Computed values

## FePd4Co3Pt [Cm, #8]
MACE-MPA-0 (machine-learned potential) results
formation energy: 0.00 eV per atom

## Hf3PtS8 [P2/m], sheet, 1 layer
HSE12 results
calculated smallest valence-to-conduction band gap at the same k-point: 2.410 eV
hole effective mass (harmonic mean over directions): 0.373 m_e

## Mg4IrPtIn2 [P-6m2, #187]
PET-OMAD-S (machine-learned potential) results
remark: without LO-TO splitting
maximum zone-center phonon frequency (no LO-TO splitting): 311 cm^-1

## Mg3AuZn2(110) [P4/mmm, #123], t_film = 9.3 Å
GGA-PBEsol results
remark: doubtful: the cells may differ in a second way, such as a distortion that only some of them made, so their differences needn't come from the stated change
surface energy per unit area: 0.85 J/m2

## CaLaNiCu(110) [Amm2, #38], t_film = 5.7 Å
optPBE-vdW results
N(E) within ~0.2 eV of E_F: 0.823 states/eV per atom

## TaMoSe4, Sb-for-Se substitution (next to 3 Ta) in a sheet, site fraction 1/24
SG4 results
vacuum work function: 5.14 eV

## Pt2Pd2Ni5 [C2/m, #12]
r²SCAN results
shortest interatomic distance d_min: 2.510 Å

## LaCu2Ag2Si2 [P2/m]
PET-OMAD-S (machine-learned potential) results
energy relative to the composition-weighted average of LaAg4Si2 and LaCu4Si2 in their Cmmm forms: 29.68 meV atom⁻¹